galena (lead(II) sulfide) (Fm-3m), substitutional arsenic impurity at the sulfur site (As<sub>S</sub>), substituted fraction x = 1/16 by PET-OMat-S (machine-learned potential) -> energy of substitution 1.50 eV
tetragonal ordered Al<sub>0.5</sub>Ga<sub>0.5</sub>P (P-4m2), substitutional nitrogen impurity at the phosphorus site (N<sub>P</sub>), substituted fraction x = 1/16 by revPBE+D3(BJ) (remark: doubtful: it includes the strain energy of another functional's geometry) -> energy of substitution -0.23 eV